Calculations on CoPtGa$_{2}$O$_{6}$ [Pbcn, No. 60] with r2SCAN+U (remark: the magnetic order is undecided) yield a net magnetic moment μ of 0.0 Bohr magnetons per atom.
Calculations on a C$_{2}$SO$_{4}$F$_{4}$(3 0 $\bar{2}$) slab [P2$_{1}$/c, No. 14] with r2SCAN+rVV10 yield a specific surface energy of 0.1 J m-2.
With r2SCAN meta-GGA, we obtain for Rb$_{2}$K$_{2}$ZrPo$_{4}$ [P$\bar{4}$2c, No. 112] a calculated density of 4.56 g/cc, an energy above the lowest-energy combination of other phases of -8 meV per atom and an energy of cohesion of 3.01 eV/atom.
Calculations on the (150) surface of BaIn [Cmcm] with DFT (PBEsol) (remark: perhaps lowered by a distortion) yield a specific surface energy of 0.4 J m-2.